Calculations on a (001) slab of AgCl (about 11 Å thick, with Li for the outermost Ag) with SCAN yield an ionization energy of 5.7 eV.

With PET-OMAD-S (machine-learned potential), we obtain for PbSi2Ge3 (I-4m2) an elastic constant C44 of 31.21 GPa.

With PET-OMat-S (machine-learned potential), we obtain for Sn substituting for Al in Co4Ti3Al (Im-3m) (1 in 4) a substitution energy of 1.1 eV.

With PBE0@PBE, we obtain for an isolated sheet of AlGaTeSe a calculated band gap of 2.8 eV.